{"compound": "(010) orthorhombic TiW3 surface", "space_group": "Cmmm", "system": "9.0-Å-thick slab", "method": "GGA-PBEsol", "vacuum work function [eV]": 4.84}
{"compound": "(10-10) hexagonal WN surface", "space_group": "P6_3mc", "system": "7.5-Å-thick slab", "method": "GGA-PBEsol", "remark": "doubtful: the cells may differ in a second way, such as a distortion that only some of them made, so their differences needn't come from the stated change", "specific surface energy [J/m²]": 1.63}
{"compound": "monoclinic In8Se5S3", "space_group": "Cm", "system": "freestanding sheet, layer count 2", "method": "PET-OMAD-S+D3(BJ) (machine-learned potential)", "cleavage energy E_cl [J/m²]": 0.50}
{"compound": "ZrPtSb2Br2", "space_group": "Pm", "method": "r²SCAN+rVV10", "density of states N(E) averaged over approximately E_F ± 0.2 eV [states/eV per atom]": 0.352}
{"compound": "tetragonal Na2Li4MnCl8", "space_group": "I4/mmm", "method": "GGA-PBE", "bulk modulus K [GPa]": 24}
{"compound": "Au4Ag", "system": "slab cut parallel to the (001) plane, around 7 Å thick, {110} surface in the parent cubic setting, substitutional Pt on the outermost Au sites", "method": "r2SCAN meta-GGA", "theoretical bandgap energy [eV]": 0.00}
{"compound": "rhombohedral ZrAg", "space_group": "R-3m", "method": "r2SCAN meta-GGA", "density of states N(E) averaged over approximately E_F ± 0.4 eV [states/eV per atom]": 0.916}
{"compound": "alpha-MoO3", "space_group": "Pnma", "system": "freestanding sheet, layer count 2", "method": "DFT-LDA", "ionization potential [eV]": 8.74, "experiment": "MoO3 (Pnma): ionisation energy = 9.5 eV"}
{"compound": "BiNbO4", "space_group": "Pnna", "system": "N substituting for O (2-fold site), 1 in 32", "method": "GGA-PBE", "M_tot per cell [μ_B]": 1, "maximum spin magnetic moment on a single atom [μ_B]": 0.588}
{"compound": "monoclinic SrCaHf2O4F4", "space_group": "Pm", "method": "SevenNet-l3i5 (machine-learned potential)", "bulk modulus K [GPa]": 121}
{"compound": "(11-20) trigonal InGaAlP3 surface", "space_group": "P3m1", "system": "4.0-Å-thick slab", "method": "HSE06@PBE", "theoretical bandgap energy [eV]": 2.70}
{"compound": "(10-10) delafossite CuRhO2 surface", "system": "3.5-Å-thick slab", "method": "GGA-PBEsol", "mean NN distance [Å]": 1.823, "film thickness (nucleus to nucleus) [Å]": 2.956, "minimum interatomic distance [Å]": 1.781}
{"compound": "(11-20) trigonal CaAl2Si2 surface", "space_group": "P-3m1", "system": "4.1-Å-thick slab", "method": "GGA-PBEsol", "mean NN distance [Å]": 2.562, "film thickness (nucleus to nucleus) [Å]": 2.433, "minimum interatomic distance [Å]": 2.463}
{"compound": "orthorhombic Sb2Se3", "space_group": "Pnma", "system": "neutral Se antisite on the Sb site (5-fold site), 40-atom cell, Se-rich growth conditions", "method": "PBE+D3(BJ)", "defect formation energy [eV]": 0.99}
{"compound": "LaBiI6", "system": "sheet", "method": "HSE06 hybrid DFT", "theoretical largest E_g near the Fermi energy [eV]": 3.898, "theoretical energy gap between occupied and unoccupied states [eV]": 3.898}
{"compound": "monoclinic Y5InN6", "space_group": "C2/m", "method": "PET-OMAD-S+D3(BJ) (machine-learned potential)", "E_f [eV/atom]": -1.67}